Calculated properties

| compound | symmetry | system | theory | result |
|---|---|---|---|---|
| Y3Cu2 | Cmmm | - | PET-OMAD-S (machine-learned potential) | average volume per atom 23 Å³ per atom |
| SrPb2Te3 | P-3m1 | - | HLE16 | calculated lowest direct bandgap 2.002 eV |
| palladium zinc oxide (Pd$_3$Zn$_2$O$_8$) | No. 12 | (110) surface plane, 10.0 Å thick layer | GGA-PBEsol | electron affinity (EA) 6.3 eV |
| barium platinate (BaPtO₃) | #186 | - | revM06 | calculated bandgap 5.9 eV |